Simulation summary

According to DFT-r2SCAN, Cs5AuO2Te (P4/mmm) (remark: doubtful) has a hole mass (harmonic mean over directions) of 1.947 m_e. At the TASK level, Ca2GeSiN4 (I-4) shows a hole mass (harmonic mean over directions) of 1.281 m_e. At the DFT-r2SCAN level, PbAg2S2 (P-3m1) shows a hole mass (harmonic mean over directions) of 0.900 m_e, a shear modulus (Hill average) of 21.54 GPa, a Young's modulus (Hill average) of 58.19 GPa, an elastic constant C11 of 92.97 GPa and an elastic constant C12 of 51.66 GPa. According to PBEsol+D3(BJ), Na2HgTe2 (I4/mmm) (remark: doubtful) has a hole mass (harmonic mean over directions) of 0.643 m_e.